Calculated properties

Calculations on Bi3 Cu1 S6 Sr1 (space group Pmc21) with DFT (r2SCAN) yield a single-crystal elastic constant C44 of 25.0 GPa, a single-crystal elastic constant C55 of 15.2 GPa and a single-crystal elastic constant C66 of 29.6 GPa.
Calculations on Cu1 Na1 Se1 (space group P4/nmm) with DFT (r2SCAN) yield a single-crystal elastic constant C11 of 94.9 GPa, a single-crystal elastic constant C12 of 15.2 GPa, a single-crystal elastic constant C13 of 30.8 GPa, a single-crystal elastic constant C33 of 71.7 GPa, a single-crystal elastic constant C44 of 23.0 GPa and a single-crystal elastic constant C66 of 14.7 GPa.